Computed values

Compound & Symmetry & Theory & Remark & Result \\
\hline
Ta2PdSe4S2 & C2/m & r2SCAN+rVV10 & - & shortest Pd–S distance 2.34 angstrom; shortest Pd–Se distance 2.46 angstrom; shortest Ta–S distance 2.49 angstrom; shortest Ta–Se distance 2.60 angstrom \\
Ni8Pt6Zn & P-1 & DFT (r2SCAN) & - & magnitude of the Ni spin magnetic moment with spin-orbit coupling 0.84 μ_B; magnitude of the Pt spin magnetic moment with spin-orbit coupling 0.32 μ_B; net spin moment with SOC 8.03 μB per formula unit \\
Cu$_{4}$BaSbP$_{2}$ & P4/mmm, No. 123 & DFT (r2SCAN) & metallic, and in good metals electrons carry most of the heat & Pugh ratio (K/G) 2.22; longitudinal acoustic velocity 4.33 km s⁻¹; shear-wave speed c$_{s}$ 2.30 km s⁻¹; average elastic wave velocity v$_{m}$ 2.57 km s⁻¹; Debye temp. 286 K; minimum lattice thermal conductivity κ$_{min}$ 0.70 W/m·K \\
Fe$_{20}$Zr$_{3}$B$_{6}$ & Fm$\bar{3}$m, No. 225 & DFT (r2SCAN) & - & unscreened plasma frequency 2.26 eV; v$_{F}$,rms 1.94 ×10⁵ m/s; ρλ 22.7 ×10⁻¹⁶ Ω m²; transport spin polarisation 42 % \\
Y$_{6}$AsP$_{2}$S$_{3}$ & C2/m, No. 12 & DFT (r2SCAN) & - & average net Bader charge per Y atom 1.80 e; average net Bader charge per As atom -1.92 e; average net Bader charge per P atom -2.04 e; average net Bader charge per S atom -1.60 e \\
Fe$_{8}$TiY$_{3}$ & R3m, No. 160 & r2SCAN with spin–orbit coupling & - & orbital moment per Ti atom (M ∥ c) -0.022 μ_B; orbital moment of Ti for a-axis magnetisation -0.022 μ_B \\
GaCo$_{8}$Fe$_{4}$Ge$_{3}$ & R$\bar{3}$m, No. 166 & DFT (r2SCAN) & - & unscreened plasma frequency 5.24 eV; v$_{F}$,rms 8.74 ×10⁵ m/s; ρλ 16.0 ×10⁻¹⁶ Ω m²; smallest principal plasma frequency 4.74 eV; plasma frequency along the direction where it is highest 5.48 eV; ρλ product along the best axis 14.4 ×10⁻¹⁶ Ω m² \\
UCuLiS$_{4}$ & Imm2, No. 44 & hybrid DFT (HSE06) & - & calculated minimum direct band gap 1.47 eV \\